First-principles data

r2SCAN on HSE06 geometries gives C on O's site next to C on O's site in HfO2 (space group Pca21) (charge -1, spin 1/2, on the O site with 4 Hf at a mean 2.18 Å and the O site with 4 Hf at a mean 2.18 Å, about C1 symmetry, nucleus: Hf with 6 O at 2.04 to 2.26 Å and 1 C at 2.45 Å, 3.55 Å from the atom with the most spin, mean of 2 alike) (remark: the electron may be partly the host's own) a Voronoi atomic spin population ρ of 0.068 electrons.
HSE06 gives vanadium (V, which isn't a vacancy) on Si's site next to interstitial C in 4H-SiC (space group P63mc) (4H polytype, charge +2, spin 1/2, on the quasi-cubic site of Si, about Cs symmetry, nucleus: Si with 4 C at 1.87 to 1.90 Å, 4.09 Å from the atom with the most spin, mean of 2 alike) a Voronoi atomic spin population ρ of 0.011 electrons, a site-projected net spin of s character (PAW sphere) of 0.001 electrons, a p contribution to the site's PAW-sphere spin magnetisation of 0.005 electrons and a d-orbital spin population in the atom's PAW sphere of 0.003 electrons.